When Au2CuSi [P4/mmm] is calculated with rSCAN, the density of states within about 0.2 eV of the Fermi energy is 0.281 states/eV per atom and the ⟨vF⟩ is 9.856 10⁵ m/s.
We ran r2SCAN+SOC on LaAg2Al2 [I4/mmm] ((110) biaxial strain, ε = +1.5%) and found that its density of states within about 0.2 eV of the Fermi energy is 0.589 states/eV per atom, its ΔE vs. the undeformed cell is 3.482 meV atom⁻¹ and its average in-plane stress (tensile positive) is 1.665 GPa.
When Ge2TeSe4S2 [C2] (under uniaxial strain of -3% in the [010] direction) is calculated with r2SCAN+rVV10, the density of states within about 0.2 eV of the Fermi energy is 0.100 states/eV per atom, the ΔE vs. the undeformed cell is 6.358 meV atom⁻¹ and the uniaxial stress σ (positive in tension) is -2.892 GPa.
When CoNiZnSn [F-43m] is calculated with MVS, the density of states within about 0.2 eV of the Fermi energy is 0.460 states/eV per atom, the ⟨vF⟩ is 5.005 10⁵ m/s, the DOS spin polarization near EF is -30.96 % and the maximum local spin moment is 1.032 μB.
When AuNiSn [P4/nmm] (constrained to the CuNiSn lattice) is calculated with SCAN, the density of states within about 0.2 eV of the Fermi energy is 0.536 states/eV per atom.
When Ca3ZnAl3Sn2 [P-62m] is calculated with optB88-vdW, the density of states within about 0.2 eV of the Fermi energy is 0.363 states/eV per atom.
When ScTaMo4 [F-43m] is calculated with WC, the density of states within about 0.2 eV of the Fermi energy is 0.508 states/eV per atom.
When Sc3ZnAl2 [P4/mmm] ((110) biaxial strain, ε = +1.5%) is calculated with r²SCAN, the density of states within about 0.2 eV of the Fermi energy is 0.509 states/eV per atom, the ΔE vs. the undeformed cell is 4.998 meV atom⁻¹ and the average in-plane stress (tensile positive) is 2.755 GPa.
When tetragonal YC2 [I4/mmm] is calculated with LDA+SOC, the density of states within about 0.2 eV of the Fermi energy is 0.264 states/eV per atom and the ⟨vF⟩ is 9.130 10⁵ m/s.
When GaSiSb [P-3m1] is calculated with PBEsol, the density of states within about 0.2 eV of the Fermi energy is 0.082 states/eV per atom, the Hill-averaged shear modulus GH is 35.02 GPa, the Hill Young's modulus EH is 87.99 GPa, the C11 is 105.7 GPa, the C12 is 38.65 GPa and the C13 is 30.25 GPa.
When In3Te4 [R-3m] is calculated with r2SCAN+D3(BJ), the density of states within about 0.2 eV of the Fermi energy is 0.202 states/eV per atom.
We ran optB88-vdW on TaNi5 [F-43m] (under uniaxial strain of +1.2% in the [111] direction) and found that its density of states within about 0.2 eV of the Fermi energy is 0.740 states/eV per atom.
When Ta3W2V [P4/mmm] is calculated with PBEsol, the density of states within about 0.2 eV of the Fermi energy is 1.013 states/eV per atom.
When RuCuP [F-43m] (constrained to the RuPdP lattice) is calculated with HSE12, the density of states within about 0.2 eV of the Fermi energy is 0.387 states/eV per atom and the ⟨vF⟩ is 7.913 10⁵ m/s.
When MgLa3Y2 [P4/mmm] is calculated with mBEEF, the density of states within about 0.2 eV of the Fermi energy is 1.424 states/eV per atom.
When Nb2Ag [P4/nmm] is calculated with r²SCAN, the density of states within about 0.2 eV of the Fermi energy is 0.767 states/eV per atom, the Drude plasma energy ħω_p averaged over directions is 4.574 eV, the bare in-plane plasma frequency ωp,ab is 4.631 eV, the unscreened plasma frequency along c is 4.456 eV, the product of resistivity and electron mean free path, averaged over directions is 11.59 10⁻¹⁶ Ω m² and the basal-plane ρλ is 10.85 10⁻¹⁶ Ω m².